Simulation summary

Calculations on the reaction O-Sn(iPr)(NMe2)2* + H2O → O-Sn(iPr)(NMe2)(OH)* + HNMe2 (co-reactant's ligand exchange; following O-H* + Sn(iPr)(NMe2)3 → O-Sn(iPr)(NMe2)2* + HNMe2; the grafted Sn is bonded to one O of the surface) on α-cristobalite SiO2(101) slab with 4.9 single Si–OH groups per square nanometer of surface (simulation box cross-sectional area: 1.63 nm2) with transition-state theory on RPBE//r²SCAN+rVV10 (remark: r2SCAN+rVV10 missed its lab check on barriers) yield a log10 of the gas-surface reaction rate per available site (s⁻¹) at a reactant partial pressure of 1 Torr and 300 °C of 1.7, a log10 of the gas-surface reaction rate per available site (s⁻¹) at a reactant partial pressure of 1 Torr and 400 °C of 1.7, a log10(k/s⁻¹) from the adsorbed state at 100 °C of 9.3, a log10(k/s⁻¹) from the adsorbed state at 200 °C of 10.0, a log10(k/s⁻¹) from the adsorbed state at 300 °C of 10.4 and a log10(k/s⁻¹) from the adsorbed state at 400 °C of 10.6.